{"compound": "diamond cubic silicon", "system": "point defect Nbᵢ, charge +2, spin 3/2, about Td symmetry, nucleus: Si with 4 Si at 2.35 to 2.36 Å, 5.96 Å from the atom with the most spin, mean of 12 alike", "method": "PBEsol on HSE06 geometries", "remark": "sensitive to the k-mesh", "atomic spin population (Voronoi partitioning) [electrons]": 0.014}